First-principles data

the aqueous cleavage of the Si-O bond of Si(OSiH3)2(CH3)-OSiH3 (a cluster model of a low-k organosilicate) by water (helped by NH4⁺) (3 further explicit waters, etchant at 1 mol/L, associative path) was studied in ωB97M-V/C-PCM//B3LYP-D4 (remark: this method missed its lab check), where its Gibbs energy of activation at 25 °C taken as the largest increase from the reactants or any preceding minimum equals 130.9 kJ/mol and its log10 of the Eyring rate constant per bond (s⁻¹) at 25 °C and 1 M etchant equals -10.1.
the cleavage of the Si–N bond in the silicon nitride model cluster Si(NH2)3-N(SiH3)2 by aqueous HF2⁻ in the presence of NH4⁺ (3 further explicit waters, etchant at 1 mol/L, its parts already together, an alternative to the lowest path found, associative path) was studied in LC-ωPBE-D3(BJ)/SMD//B3LYP-D4 (remark: this method missed its lab check; ωB97M-V's Si-N barriers are far below those from measured etch rates), where its Gibbs energy of activation at 25 °C taken as the largest increase from the reactants or any preceding minimum equals 120.4 kJ/mol.
the aqueous cleavage of the Si-O bond of SiH(OH)2-OSiH3 (a cluster model of hydrogen silsesquioxane) by F⁻ (3 further explicit waters, etchant at 1 mol/L, associative path) was studied in LC-ωPBE-D3(BJ)/SMD//B3LYP-D4 (remark: this method missed its lab check), where its Gibbs energy of activation at 25 °C taken as the largest increase from the reactants or any preceding minimum equals 62.9 kJ/mol and its log10 of the Eyring rate constant per bond (s⁻¹) at 25 °C and 1 M etchant equals 1.8.
the aqueous B(OH)2-OSi(OH)3 + H2O reaction with NH3 assistance (B-O cleavage, borosilicate glass cluster model) (3 further explicit waters, etchant at 1 mol/L, associative path) was studied in LC-ωPBE-D3(BJ)/SMD//B3LYP-D4 (remark: this method missed its lab check), where its Gibbs energy of activation at 25 °C taken as the largest increase from the reactants or any preceding minimum equals 43.3 kJ/mol and its log10 of the Eyring rate constant per bond (s⁻¹) at 25 °C and 1 M etchant equals 5.2.
the aqueous cleavage of the Si-O bond of Si(CH2NH2)(OH)2-OSiH3 (a cluster model of a low-k film or a silane's monolayer) by water (helped by H3PO4) (3 further explicit waters, etchant at 1 mol/L, associative path) was studied in ωB97M-V/C-PCM//B3LYP-D4 (remark: this method missed its lab check), where its Gibbs energy of activation at 25 °C taken as the largest increase from the reactants or any preceding minimum equals 51.9 kJ/mol and its log10 of the Eyring rate constant per bond (s⁻¹) at 25 °C and 1 M etchant equals 3.7.
Within ωB97M-V/SMD//B3LYP-D4, F⁻ attack on a Si(OH)F2-OSiH3 cluster representing SiO2 with Si–O bond rupture in aqueous medium (1 further explicit water, etchant at 1 mol/L, associative path) (remark: this method missed its lab check; with so few waters the separated reactants lie too high, so the etchant seems too reactive) is found to have a Gibbs energy of activation at 25 °C taken as the largest increase from the reactants or any preceding minimum of 80.8 kJ/mol, a log10 of the Eyring rate constant per bond (s⁻¹) at 25 °C and 1 M etchant of -1.4 and a common logarithm of the per-bond second-order rate constant k2 in L mol⁻¹ s⁻¹ (Eyring theory, 25 °C, infinite dilution) of 8.5.
the aqueous cleavage of the Si-N bond of Si(NH2)3-NH2 (a cluster model of silicon nitride) by H2O2 (keeping its O-O bond) (3 further explicit waters, etchant at 1 mol/L, associative path) was studied in LC-ωPBE-D3(BJ)/SMD//B3LYP-D4 (remark: this method missed its lab check; ωB97M-V's Si-N barriers are far below those from measured etch rates), where its Gibbs energy of activation at 25 °C taken as the largest increase from the reactants or any preceding minimum equals 50.7 kJ/mol and its log10 of the Eyring rate constant per bond (s⁻¹) at 25 °C and 1 M etchant equals 3.9.
Within DLPNO-CCSD(T)/CBS//B3LYP-D4 plus ωB97M-V/SMD solvation, the splitting of the germanium–hydrogen bond of Ge(SiH3)(OH)2–H (a cluster mimicking SiGe) by the OH⁻ anion in water (3 further explicit waters, etchant at 1 mol/L, an alternative to the lowest path found, associative path) (remark: this method missed its lab check; ωB97M-V's barriers for Ge and SiGe are far above those from measured etch rates) is found to have a Gibbs energy of activation at 25 °C taken as the largest increase from the reactants or any preceding minimum of 108.8 kJ/mol.
Within ωB97M-V/C-PCM//B3LYP-D4, the aqueous cleavage of the Si-Si bond of Si(SiH3)(OH)2-SiH3 (a cluster model of silicon) by F⁻ (3 further explicit waters, etchant at 1 mol/L, associative path) (remark: this method missed its lab check) is found to have a Gibbs energy of activation at 25 °C taken as the largest increase from the reactants or any preceding minimum of 36.6 kJ/mol and a log10 of the Eyring rate constant per bond (s⁻¹) at 25 °C and 1 M etchant of 6.4.
the oxidation of the Si-Si bond in the SiGe cluster model SiH2(OH)-Si(SiH3)(GeH3)2 by aqueous H2O2 (3 further explicit waters, etchant at 1 mol/L, multistep oxidation) was studied in ωB97M-V/SMD//B3LYP-D4 (remark: this method missed its lab check), where its Gibbs energy of activation at 25 °C taken as the largest increase from the reactants or any preceding minimum equals 89.5 kJ/mol, its log10 of the Eyring rate constant per bond (s⁻¹) at 25 °C and 1 M etchant equals -2.9 and its common logarithm of the per-bond second-order rate constant k2 in L mol⁻¹ s⁻¹ (Eyring theory, 25 °C, infinite dilution) equals -2.9.
Within PBE0-D3(BJ)/SMD//B3LYP-D4, the aqueous cleavage of the Si-N bond of Si(OH)-NH at a corner of the cage Si4(NH)6, whose other corners bear H (a cluster model of silicon nitride) by water (helped by H3PO4) (3 further explicit waters, etchant at 1 mol/L, a second alternative to the lowest path found, associative path) (remark: this method missed its lab check; the vibrations don't confirm a saddle; ωB97M-V's Si-N barriers are far below those from measured etch rates) is found to have a Gibbs energy of activation at 25 °C taken as the largest increase from the reactants or any preceding minimum of 61.0 kJ/mol.
the aqueous cleavage of the Si-C bond of Si(OH)F2-CH3 (a cluster model of a low-k organosilicate) by water (3 further explicit waters, in pure water, associative path) was studied in PBE0-D3(BJ)/SMD//B3LYP-D4 (remark: this method missed its lab check), where its Gibbs energy of activation at 25 °C taken as the largest increase from the reactants or any preceding minimum equals 159.9 kJ/mol and its common logarithm of the transition-state theory (TST) rate per bond per second in pure water at 25 °C equals -15.2.
Within PBE0-D3(BJ)/SMD//B3LYP-D4, the aqueous cleavage of the Si-H bond of Si(SiH3)3-H (a cluster model of silicon) by HF with H3O⁺ (3 further explicit waters, etchant at 1 mol/L, its parts already together, direct path with no adduct) (remark: this method missed its lab check) is found to have a Gibbs energy of activation at 25 °C taken as the largest increase from the reactants or any preceding minimum of 113.5 kJ/mol and a log10(k_Eyring/s⁻¹) per bond at 25 °C with 1 mol/L pre-associated etchant of -7.1.
Within ωB97M-V/C-PCM//B3LYP-D4, aqueous-phase rupture of the Si–O linkage by H2O, facilitated by H3PO4, in tin silicate modeled as the cluster Si(OH)3-OSn(OH)3 (3 further explicit waters, etchant at 1 mol/L, associative path) (remark: this method missed its lab check; the metal has fewer neighbors than in many solids, so may react far more easily than its film; the metal may hold too few waters; forms with a further bridge, which can be much lower, were left out) is found to have a Gibbs energy of activation at 25 °C taken as the largest increase from the reactants or any preceding minimum of 68.2 kJ/mol and a log10 of the Eyring rate constant per bond (s⁻¹) at 25 °C and 1 M etchant of 0.9.
Within ωB97M-V/C-PCM//B3LYP-D4, the oxidation of the Ge–H bond in the Ge cluster model GeH(GeH3)(OH)-H by peracetic acid in aqueous solution (3 further explicit waters, etchant at 1 mol/L, one-step oxidation) (remark: this method missed its lab check; B3LYP-D4 and ωB97M-V disagree, so the saddle may be misplaced; probably too high, as this functional overestimates saddles with a long O-O bond; ωB97M-V's barriers for Ge and SiGe are far above those from measured etch rates) is found to have a Gibbs energy of activation at 25 °C taken as the largest increase from the reactants or any preceding minimum of 131.1 kJ/mol and a log10 of the Eyring rate constant per bond (s⁻¹) at 25 °C and 1 M etchant of -10.2.
the hydrolytic cleavage of the Si–N bond of Si(OH)2-NH in the cyclic silicon nitride cluster Si(OH)2NH(SiH2NH) by aqueous acid (H3O⁺) (3 further explicit waters, etchant at 1 mol/L, an alternative to the lowest path found, associative path) was studied in r2SCAN-D4/SMD//B3LYP-D4 (remark: this method missed its lab check; the vibrations don't confirm a saddle; ωB97M-V's Si-N barriers are far below those from measured etch rates), where its Gibbs energy of activation at 25 °C taken as the largest increase from the reactants or any preceding minimum equals 11.7 kJ/mol.
Si–Ge scission by HF2⁻(aq) in SiGe underneath its native oxide (cluster model: Si(OSiH3)2(GeH3)-GeH3) (3 further explicit waters, etchant at 1 mol/L, associative path) was studied in ωB97M-V/SMD//B3LYP-D4 (remark: this method missed its lab check; ωB97M-V's barriers for Ge and SiGe are far above those from measured etch rates), where its Gibbs energy of activation at 25 °C taken as the largest increase from the reactants or any preceding minimum equals 49.0 kJ/mol, its log10 of the Eyring rate constant per bond (s⁻¹) at 25 °C and 1 M etchant equals 4.2 and its common logarithm of the per-bond second-order rate constant k2 in L mol⁻¹ s⁻¹ (Eyring theory, 25 °C, infinite dilution) equals 4.2.
Within PBE0-D3(BJ)/SMD//B3LYP-D4, the aqueous oxidation of the Si-Ge bond of Si(GeH3)(OH)2-GeH3 (a cluster model of SiGe) by H2O2 with F⁻ (3 further explicit waters, etchant at 1 mol/L, its parts already together, multistep oxidation) (remark: this method missed its lab check; ωB97M-V's barriers for Ge and SiGe are far above those from measured etch rates) is found to have a Gibbs energy of activation at 25 °C taken as the largest increase from the reactants or any preceding minimum of 47.8 kJ/mol and a log10(k_Eyring/s⁻¹) per bond at 25 °C with 1 mol/L pre-associated etchant of 4.4.
H3O⁺-assisted cleavage of the Si–O bond by HF in water for the Si(OH)F2-OSi(OH)3 cluster model of SiO2 (3 further explicit waters, etchant at 1 mol/L, its parts already together, an alternative to the lowest path found, associative path) was studied in PBE0-D3(BJ)/SMD//B3LYP-D4 (remark: this method missed its lab check), where its Gibbs energy of activation at 25 °C taken as the largest increase from the reactants or any preceding minimum equals 48.4 kJ/mol.
F⁻ attack on a SiF3-SnH3 cluster representing SiGeSn with Si–Sn bond rupture in aqueous medium (3 further explicit waters, etchant at 1 mol/L, associative path) was studied in DLPNO-CCSD(T)/CBS//B3LYP-D4 plus ωB97M-V/SMD solvation (remark: this method missed its lab check; rough, as its top isn't a saddle), where its Gibbs energy of activation at 25 °C taken as the largest increase from the reactants or any preceding minimum equals 30.9 kJ/mol and its log10 of the Eyring rate constant per bond (s⁻¹) at 25 °C and 1 M etchant equals 7.4.
Within PBE0-D3(BJ)/SMD//B3LYP-D4, Si–N bond cleavage by HF at Si(NH2)2-NH in the Si(NH2)2NH(SiH2NH)2 ring (silicon nitride cluster model) in aqueous solution (3 further explicit waters, etchant at 1 mol/L, associative path) (remark: this method missed its lab check; probably overstates the barrier, as another protonated group would leave first; ωB97M-V's Si-N barriers are far below those from measured etch rates) is found to have a Gibbs energy of activation at 25 °C taken as the largest increase from the reactants or any preceding minimum of 39.0 kJ/mol and a log10 of the Eyring rate constant per bond (s⁻¹) at 25 °C and 1 M etchant of 6.0.
the aqueous cleavage of the Si-O bond of SiH(SiH3)2-OH (a cluster model of silicon) by F⁻ (3 further explicit waters, etchant at 1 mol/L, associative path) was studied in PBE0-D3(BJ)/SMD//B3LYP-D4 (remark: this method missed its lab check), where its Gibbs energy of activation at 25 °C taken as the largest increase from the reactants or any preceding minimum equals 84.2 kJ/mol and its log10 of the Eyring rate constant per bond (s⁻¹) at 25 °C and 1 M etchant equals -2.0.
the cleavage of the Si–Si bond in the Si cluster model Si(OH)F2-SiH3 by aqueous F⁻ (3 further explicit waters, etchant at 1 mol/L, an alternative to the lowest path found, associative path) was studied in DLPNO-CCSD(T)/CBS//B3LYP-D4 plus ωB97M-V/SMD solvation (remark: this method missed its lab check), where its Gibbs energy of activation at 25 °C taken as the largest increase from the reactants or any preceding minimum equals 72.6 kJ/mol.
Si–Si bond cleavage in the silicon cluster model Si(SiH3)2(OH)-SiH3 by two HF molecules in aqueous solution (3 further explicit waters, etchant at 1 mol/L, its parts already together, associative path) was studied in LC-ωPBE-D3(BJ)/SMD//B3LYP-D4 (remark: this method missed its lab check), where its Gibbs energy of activation at 25 °C taken as the largest increase from the reactants or any preceding minimum equals 122.0 kJ/mol and its log10(k_Eyring/s⁻¹) per bond at 25 °C with 1 mol/L pre-associated etchant equals -8.6.
Within PBE0-D3(BJ)/SMD//B3LYP-D4, the reaction of the silicon oxynitride model cluster Si(OSiH3)2(NH2)-NHSiH3 with aqueous OH⁻ to break the Si–N bond (3 further explicit waters, etchant at 1 mol/L, associative path) (remark: this method missed its lab check; probably overstates the barrier, as another protonated group would leave first; ωB97M-V's Si-N barriers are far below those from measured etch rates) is found to have an overall free-energy barrier ΔG‡ (25 °C, largest climb from the reactants or any earlier minimum, even an off-pathway one) of 52.2 kJ/mol and a log10 of the Eyring rate constant per bond (s⁻¹) at 25 °C and 1 M etchant of 3.6.
the aqueous Ge(OH)3-OGe(OH)3 + HF reaction (Ge–O cleavage, GeO2 cluster model) (3 further explicit waters, etchant at 1 mol/L, associative path) was studied in ωB97M-V/SMD//B3LYP-D4 (remark: this method missed its lab check), where its Gibbs energy of activation at 25 °C taken as the largest increase from the reactants or any preceding minimum equals 32.7 kJ/mol, its log10 of the Eyring rate constant per bond (s⁻¹) at 25 °C and 1 M etchant equals 7.1 and its common logarithm of the per-bond second-order rate constant k2 in L mol⁻¹ s⁻¹ (Eyring theory, 25 °C, infinite dilution) equals 7.1.
Within r2SCAN-D4/SMD//B3LYP-D4, the aqueous cleavage of the Si-Si bond of Si(SiH3)2(OH)-SiH3 (a cluster model of silicon) by HF (2 further explicit waters, etchant at 1 mol/L, an alternative to the lowest path found, associative path) (remark: this method missed its lab check) is found to have a Gibbs energy of activation at 25 °C taken as the largest increase from the reactants or any preceding minimum of 105.3 kJ/mol.
Within ωB97M-V/C-PCM//B3LYP-D4, the wet-etch step in which aqueous OH⁻ breaks the Hf-O bond of the HfO2 cluster model Hf(OH)3-OHf(OH)3 (2 further explicit waters, etchant at 1 mol/L, hydrolysis) (remark: this method missed its lab check; the metal has fewer neighbors than in many solids, so may react far more easily than its film; the metal may hold too few waters; ωB97M-V's barriers on metals are below measured ones; forms with a further bridge, which can be much lower, were left out) is found to have a Gibbs energy of activation at 25 °C taken as the largest increase from the reactants or any preceding minimum of 78.7 kJ/mol and a log10 of the Eyring rate constant per bond (s⁻¹) at 25 °C and 1 M etchant of -1.0.
Within PBE0-D3(BJ)/SMD//B3LYP-D4, the wet-etch step in which aqueous HF2⁻ breaks the Si-N bond of the SiBN cluster model Si(OH)3-NHBH2 (3 further explicit waters, etchant at 1 mol/L, associative path) (remark: this method missed its lab check; ωB97M-V's Si-N barriers are far below those from measured etch rates) is found to have a Gibbs energy of activation at 25 °C taken as the largest increase from the reactants or any preceding minimum of 74.7 kJ/mol and a log10 of the Eyring rate constant per bond (s⁻¹) at 25 °C and 1 M etchant of -0.3.
Within PBE0-D3(BJ)/SMD//B3LYP-D4, the aqueous cleavage of the Si-O bond of Si(OH)2-O in the ring Si(OH)2O(SiH2O)4 (a cluster model of SiO2) by HF (3 further explicit waters, etchant at 1 mol/L, associative path) (remark: this method missed its lab check) is found to have a Gibbs energy of activation at 25 °C taken as the largest increase from the reactants or any preceding minimum of 50.8 kJ/mol and a log10 of the Eyring rate constant per bond (s⁻¹) at 25 °C and 1 M etchant of 3.9.
the aqueous oxidation of the Ge-H bond of Ge(GeH3)F2-H (a cluster model of germanium) by HO2⁻ (3 further explicit waters, etchant at 1 mol/L, multistep oxidation) was studied in PBE0-D3(BJ)/SMD//B3LYP-D4 (remark: this method missed its lab check; ωB97M-V's barriers for Ge and SiGe are far above those from measured etch rates), where its overall free-energy barrier ΔG‡ (25 °C, largest climb from the reactants or any earlier minimum, even an off-pathway one) equals 103.7 kJ/mol and its log10 of the Eyring rate constant per bond (s⁻¹) at 25 °C and 1 M etchant equals -5.4.
Within PBE0-D3(BJ)/SMD//B3LYP-D4, the aqueous cleavage of the Si-O bond of Si(OSi(OH)3)(OH)2-OSi(OH)3 (a cluster model of SiO2) by F⁻ (3 further explicit waters, etchant at 1 mol/L, associative path) (remark: this method missed its lab check) is found to have a Gibbs energy of activation at 25 °C taken as the largest increase from the reactants or any preceding minimum of 63.2 kJ/mol and a log10 of the Eyring rate constant per bond (s⁻¹) at 25 °C and 1 M etchant of 1.7.